We ran optB88-vdW//rev-vdW-DF2 on the reaction Ru(EtCp)(dmpd)* → Ru(cyclo[C(CH2CH3)CCHCHCH])(dmpd)* + H* on Ru(10-15) precovered with 5.9 CO per nm² (1.69 nm² cell, dmpd: 2,4-dimethylpentadienyl) (remark: the same calculation in rev-vdW-DF2 missed its lab check on clean surfaces' barriers; the barrier may be too high, as the path starts above the reactants' lowest state; any barrier to entering the layer is left out) and found that its transition-state energy referenced to the vapor-phase reactant is -1.97 eV.
We ran RPBE//rev-vdW-DF2 on the reaction HCl* → Cl* + H* on Si-terminated MnP-type RhSi(011) (axes b < a < c) precovered with 15.2 F per nm² (1.58 nm² cell) (remark: the layer has a lower arrangement that the search missed; the surface itself rearranges; the layer rearranges into a lower form than its reference; may include a further rebuilding of the surface; the layer is metastable; only an estimate, as no saddle converged; a reactant or product has no intact minimum) and found that its transition-state energy referenced to the vapor-phase reactant is 1.11 eV and its difference in gas-referenced transition-state energy between the covered and clean surfaces (covered − clean) is 0.97 eV.
We ran optB88-vdW//rev-vdW-DF2 on the reaction Al(CH3CH(CH2)CH3)3* → Al(CH3CH(CH2)CH3)2* + CH3CH(CH2)CH3* on Al-terminated RuAl(100) precovered with 1.9 (EtCp) per nm² (1.61 nm² cell) (remark: the same calculation in rev-vdW-DF2 missed its lab check on clean surfaces' barriers; counts from the reactant's rearranged layer; the top may be too high, as its layer is in a higher form than the reactant's; the search may have missed a lower arrangement of the layer; any barrier to entering the layer is left out) and found that its transition-state energy referenced to the vapor-phase reactant is -0.60 eV.
When TaCl5* dissociation into TaCl4* and Cl* on Si-terminated TaSi2(10-12) with 17.7 preadsorbed Ta atoms per nm² (1.53 nm² cell) is calculated with optB88-vdW//rev-vdW-DF2 (remark: the same calculation in rev-vdW-DF2 missed its lab check on clean surfaces' barriers; the layer has a lower arrangement that the search missed; the surface itself rearranges), the transition-state energy referenced to the vapor-phase reactant is -5.80 eV and the difference in gas-referenced transition-state energy between the covered and clean surfaces (covered − clean) is -4.40 eV.
When the reaction SiH3CH3* → CH3* + SiH3* on Si-terminated PtSi(011) (axes b < a < c) precovered with 4.4 PF3 per nm² (1.58 nm² cell) is calculated with RPBE//rev-vdW-DF2 (remark: counts from the reactant's rearranged layer; the search may have missed a lower arrangement of the layer), the transition-state energy referenced to the vapor-phase reactant is 1.96 eV and the difference in gas-referenced transition-state energy between the covered and clean surfaces (covered − clean) is 0.25 eV.
When the reaction Ti(N(CH3)2)2Cl2* → Ti(N(CH3)2)Cl2* + N(CH3)2* on Si-terminated C54-TiSi2(111) precovered with 5.1 I per nm² (1.36 nm² cell) is calculated with rev-vdW-DF2 (remark: this method missed its lab check on clean surfaces' barriers; the surface itself rearranges; any barrier to entering the layer is left out; only an estimate, as no saddle converged), the transition-state energy referenced to the vapor-phase reactant is 0.24 eV.
When the reaction IrCl(CO)3* → IrCl(CO)2* + CO* on Si-terminated IrSi(011) (axes b < a < c) precovered with 3.8 N(CH3)2 per nm² (1.57 nm² cell) is calculated with r²SCAN+rVV10//rev-vdW-DF2 (remark: the same calculation in rev-vdW-DF2 missed its lab check on clean surfaces' barriers; the saddle has no imaginary mode on a rigid slab; any barrier to entering the layer is left out; the top lies below the separated reactants or products), the transition-state energy referenced to the vapor-phase reactant is -2.89 eV.
We ran optB88-vdW//rev-vdW-DF2 on BH3* → BH2* + H* on Rh(111) with 2.5 Me-amd per nm² (1.57 nm² cell, Me-amd: N,N'-dimethylacetamidinate) (remark: the same calculation in rev-vdW-DF2 missed its lab check on clean surfaces' barriers; any barrier to entering the layer is left out) and found that its transition-state energy referenced to the vapor-phase reactant is -2.35 eV.
We ran optB88-vdW//rev-vdW-DF2 on the reaction Ni(tmeda)Cl2* → Ni(tmeda)Cl* + Cl* on Ni/Si-terminated NiSi(111) precovered with 2.6 H per nm² (1.54 nm² cell, tmeda: tetramethylethylenediamine) (remark: the same calculation in rev-vdW-DF2 missed its lab check on clean surfaces' barriers; any barrier to entering the layer is left out) and found that its transition-state energy referenced to the vapor-phase reactant is -1.82 eV.
When SiH3Cl* → SiH2Cl* + H* on the Si-terminated CoSi2(111) surface with 6.3 CH2CHCH2/nm² preadsorbed (1.12 nm² cell) is calculated with optB88-vdW//rev-vdW-DF2 (remark: the same calculation in rev-vdW-DF2 missed its lab check on clean surfaces' barriers; the barrier may be too high, as the path starts above the reactants' lowest state; the surface itself rearranges; the layer rearranges into a higher form than its reference, and a lower one may exist; the search may have missed a lower arrangement of the layer; a lower path may have been missed; DFT didn't follow the whole path), the transition-state energy referenced to the vapor-phase reactant is 1.69 eV.
When the reaction SiH3CH3* → CH3* + SiH3* on Si-terminated tetragonal MoSi2(112) precovered with 5.6 I per nm² (1.24 nm² cell) is calculated with r²SCAN+rVV10//rev-vdW-DF2 (remark: the same calculation in rev-vdW-DF2 missed its lab check on clean surfaces' barriers; the barrier may be far too high, as the path may not begin at the reactant's lowest pose; the surface itself rearranges; the layer rearranges into a higher form than its reference, and a lower one may exist; the search may have missed a lower arrangement of the layer), the transition-state energy referenced to the vapor-phase reactant is 1.95 eV.
We ran r²SCAN+rVV10//rev-vdW-DF2 on SiH3CH3* dissociation into SiH2CH3* and H* on Si-terminated NbSi2(10-12) with 5.2 preadsorbed I atoms per nm² (1.53 nm² cell) (remark: the same calculation in rev-vdW-DF2 missed its lab check on clean surfaces' barriers; the surface itself rearranges; the layer rearranges into a higher form than its reference, and a lower one may exist; any barrier to entering the layer is left out) and found that its transition-state energy referenced to the vapor-phase reactant is -0.40 eV.
We ran RPBE//rev-vdW-DF2 on IrCl3(ads) → IrCl2(ads) + Cl(ads) on Ir(111) at a Zn precoverage of 15.5 nm⁻² (1.03 nm² cell) and found that its transition-state energy referenced to the vapor-phase reactant is -1.95 eV and its difference in gas-referenced transition-state energy between the covered and clean surfaces (covered − clean) is 0.68 eV.
When the surface reaction HCHO* → HCO* + H* over Mo(110) in the presence of 2.3 adsorbed acac groups per nm² (1.75 nm² cell, acac: acetylacetonate) is calculated with RPBE//rev-vdW-DF2 (remark: the layer has a lower arrangement that the search missed; any barrier to entering the layer is left out), the transition-state energy referenced to the vapor-phase reactant is -0.68 eV.
We ran r²SCAN+rVV10//rev-vdW-DF2 on the reaction ScCp3* → Sc(cyclo[CCHCHCHCH])Cp2* + H* on Al/Sc-terminated Al3Sc(111) precovered with 2.5 (Cp) per nm² (2.03 nm² cell) (remark: the same calculation in rev-vdW-DF2 missed its lab check on clean surfaces' barriers; the surface itself rearranges; any barrier to entering the layer is left out; only an estimate, as no saddle converged) and found that its transition-state energy referenced to the vapor-phase reactant is 0.01 eV.
When the reaction AlH(CH3)2* → AlH(CH3)* + CH3* on Al/Ni-terminated NiAl(110) precovered with 2.4 dmap per nm² (1.64 nm² cell, dmap: 1-dimethylamino-2-propoxide) is calculated with r²SCAN+rVV10//rev-vdW-DF2 (remark: the same calculation in rev-vdW-DF2 missed its lab check on clean surfaces' barriers; the layer has a lower arrangement that the search missed; any barrier to entering the layer is left out), the transition-state energy referenced to the vapor-phase reactant is -1.19 eV.